The (10-11) surface of gamma2-Mn5Al8 in R3m was studied in r²SCAN, where its surface energy equals 1.35 J/m2.

Cu2SeI in R3m was studied in rev-vdW-DF2, where its computed band gap equals 0.00 eV.